Simulation summary

optB88-vdW//rev-vdW-DF2 run on Ru–CH2CHCHCH bond cleavage in adsorbed Ru(CH2CHCHCH), giving Ru* + CH2CHCHCH*, on Ru(0001) (remark: this method puts whole depositions too far uphill) finished: energy change of the surface reaction, each species adsorbed on its own = -0.19 eV
r²SCAN+rVV10//rev-vdW-DF2 run on dissociation of adsorbed SiF2 into adsorbed SiF and F on the Si/Ti-terminated Ti5Si3(0001) surface (remark: not checked against measurements; run without spin, with rev-vdW-DF2's change with spin added; the program warned about an electronic state) finished: energy change of the surface reaction, each species adsorbed on its own = -0.69 eV
HSE06-D3(BJ)//r²SCAN+rVV10 run on amorphous Ta2O5 with 4.7×10¹⁴ OH/cm², reaction AcOH* → AcOH at a full inhibitor layer of acetic acid (bound by AcOH + OH* → C2H3O2* + H2O; 3.9 per nm²), A = 1.27 nm² per cell (remark: r2SCAN+rVV10 missed its lab check on layers' densities and losses; one patch of a glass that a learned potential made; the slab has a lower form) finished: E_rxn, adsorbed final state = 0.36 eV, reaction energy with products at infinite separation = 0.89 eV, desorption energy E_des of the gas-phase product = 0.53 eV
rev-vdW-DF2 run on the reaction cyclo[CH(SiCl)CHCHCHCH]* → (Cp)* + SiCl* on Si-terminated ZrSi2(021) (axes c < a < b) (remark: not checked against measurements) finished: energy change of the surface reaction, each species adsorbed on its own = -0.58 eV
HSE06-D3(BJ)//r²SCAN+rVV10 run on otherwise hydrogen-covered germanium (001)-(2×1) surface, reaction SnH3* → SnH* + H2(g) (elimination from an adsorbed fragment; the group's H leaves with one of its own H atoms) at the two atoms of one dimer (Ge-SnH3 and Ge-H), A = 2.56 nm² per surface cell (remark: not checked against measurements; the surface rearranged as it relaxed) finished: reaction energy with products at infinite separation = 0.61 eV, ΔE_rxn (adsorbed products, before desorption) = 0.53 eV, desorption energy E_des (gaseous product) = 0.09 eV
RPBE//rev-vdW-DF2 run on CH3C* → CH3* + C* on the Ni-terminated δ-Ni2Si(100) surface (b < a < c) (remark: not checked against measurements) finished: energy change of the surface reaction, each species adsorbed on its own = 0.73 eV
optB88-vdW//r²SCAN+rVV10 run on clean TiN(100) surface, reaction Hf(NMe2)4 → C8H23HfN4* + H* (by C-H scission, on the surface's metal atoms; Hf(NMe2)4 = tetrakis(dimethylamido)hafnium) at a full inhibitor layer of butanal (bound by butanal → C4H7O* + ½ H2; 5.6 per nm²), less one molecule per cell,, A = 1.78 nm² per cell (remark: not checked against measurements) finished: energy of the adsorbed products relative to the separated reactants = 1.33 eV
optB88-vdW//rev-vdW-DF2 run on decomposition of surface-bound CH3CC to CH2CC* and H* on Ru/Si-terminated CsCl-type RuSi (110) (remark: not checked against measurements) finished: energy change of the surface reaction, each species adsorbed on its own = 0.47 eV
optB88-vdW//rev-vdW-DF2 run on reaction CH3OH* + Br* → CH3O* + HBr* on the Mo(110) surface (remark: not checked against measurements) finished: energy change of the surface reaction, each species adsorbed on its own = 0.98 eV
rev-vdW-DF2 run on the reaction CH3NH2* → CH3NH* + H* on Co/Si-terminated CoSi2(110) (remark: not checked against measurements) finished: energy change of the surface reaction, each species adsorbed on its own = -0.36 eV
optB88-vdW//rev-vdW-DF2 run on the reaction Al(N(CH3)2)2(acac)* → Al(N(CH3)2)2* + acac* on Al/Sc-terminated Al3Sc(111), acac: acetylacetonate (remark: this method puts whole depositions too far uphill) finished: energy change of the surface reaction, each species adsorbed on its own = 0.03 eV
r²SCAN+rVV10//rev-vdW-DF2 run on the reaction RhCl(PF3)* → RhCl* + PF3* on Rh(111) precovered with 6.0 O per nm², 1.01 nm² cell (remark: this method puts whole depositions too far uphill; the slab's lower magnetic state isn't used) finished: energy change of the surface reaction, each species adsorbed on its own = -0.55 eV
rev-vdW-DF2//r²SCAN+rVV10 run on Co(0001) with a terrace Br density of 1.2 per nm², etch step *CoBr + *Br → CoBr2(g) (the Co is an adatom, and takes Br from the terrace), surface area of 0.84 nm² per cell (remark: not checked against measurements; the open-shell product is less sure) finished: ΔE_rxn (to separated products) = 3.39 eV, desorption energy of the product molecule = 3.34 eV
optB88-vdW//rev-vdW-DF2 run on CH3NCH* dissociation into CH3N* and CH* on the Al/Ni-terminated NiAl(110) surface (remark: not checked against measurements) finished: energy change of the surface reaction, each species adsorbed on its own = -0.26 eV
optB88-vdW//r²SCAN+rVV10 run on wurtzite CoO(0001) with 5.7 bridging OH per nm² (a model of cobalt's native oxide), reaction O-H* + MoO2Cl2 → O-MoO2Cl* + HCl, 1.40 nm² cell (remark: not checked against measurements; this method nearly closes the oxide's gap) finished: overall reaction energy, separated reactants to separated products (annealed surface) = -1.44 eV
r²SCAN+rVV10 run on otherwise hydrogen-covered silicon (001)-(2×1) surface, reaction BCl3(g) → BCl2* + Cl* (dissociative adsorption) at the two atoms of one dimer (bare Si and bare Si), A = 2.36 nm² per surface cell (remark: not checked against measurements) finished: energy change on going from the separated reactants to the product = -2.49 eV
rev-vdW-DF2//r²SCAN+rVV10 run on clean Cu(111), reaction MoCl5 → MoCl4* + Cl* at a full inhibitor layer of 3-hexyne (bound by hexyne → C6H9* + ½ H2; 2.7 per nm²), A = 1.48 nm² per cell (remark: not checked against measurements; the inhibitors move aside, over an unknown barrier) finished: energy of the adsorbed products relative to the separated reactants = -1.74 eV
r²SCAN+rVV10//rev-vdW-DF2 run on reaction iPr-dad* → 2 CH3CH(CH3)NCH* on Ni/Si-terminated NiSi(111), iPr-dad: 1,4-diisopropyl-1,4-diazabutadiene (remark: not checked against measurements; the surface itself rearranges) finished: energy change of the surface reaction, each species adsorbed on its own = -0.09 eV
PBE0-D3(BJ) on r²SCAN+rVV10 geometries run on bridged organosilica glass (SiCOH) with 25% CH2 and 75% O bridges (simulated as Si32C16O48H32), reaction Si-O + HBr → Si-Br + H-O of one molecule with one Si-O bond, at one Si–O–Si linkage of 135°, 1.64 Å breaking bond selected for a low-energy saddle point, target Si bonded to 3 O and 1 C, leaving O to 2 Si (remark: the same calculation in r2SCAN+rVV10 missed its lab check on reaction energies; the glass is a bond-switching model) finished: ΔE_r with respect to the isolated gas molecule and the empty glass host (exothermic if < 0) = 0.31 eV
r²SCAN on r²SCAN+rVV10 geometries run on amorphous Hf2Si2O5N2, reaction Hf-N + H2O → Hf-OH + H-N of one molecule with one Hf-N bond, at one 2.08 Å bond picked as typical, with the attacked Hf bonded to 5 O and 2 N, and the leaving N to 1 Si and 2 Hf at angles of 106° and 122° to the bond (remark: the same calculation in r2SCAN+rVV10 missed its lab check on reaction energies; a learned potential made the glass; other bonds change too; the search is unsure in glasses with a metal; the attacked bond doesn't fully break) finished: ΔE_r with respect to the isolated gas molecule and the empty glass host (exothermic if < 0) = 0.46 eV
rev-vdW-DF2 run on reaction SiH4* + Br* → SiH3* + HBr* on Si-terminated Mo3Si(110) (remark: not checked against measurements) finished: energy change of the surface reaction, each species adsorbed on its own = 1.11 eV
r²SCAN+rVV10//rev-vdW-DF2 run on reaction 2 NH2* → NH3* + NH* on Hf/N-terminated HfN(100) (remark: not checked against measurements; the program warned about an electronic state) finished: energy change of the surface reaction, each species adsorbed on its own = 1.15 eV
HSE06-D3(BJ)//r²SCAN+rVV10 run on a-WO3 surface (4.1 OH nm⁻²) representing the native oxide of tungsten, reaction [C4H9S]* + MoO2Cl2 → Cl* + [C4H9S]MoO2Cl at a full inhibitor layer of butanethiol (bound by BuSH + OH* → C4H9S* + H2O; 4.1 per nm²), less one molecule per cell,, A = 1.46 nm² per cell (remark: not checked against measurements; one patch of a glass that a learned potential made; other bonds change too; the separated products may be too high) finished: reaction energy from the separated reactants to the separated products = 0.07 eV
RPBE//rev-vdW-DF2 run on surface reaction cyclo[CCHCH(O)CHCHCH](ads) → cyclo[CCCH(O)CHCHCH](ads) + H(ads) on Ir(211) (remark: not checked against measurements) finished: energy change of the surface reaction, each species adsorbed on its own = -0.09 eV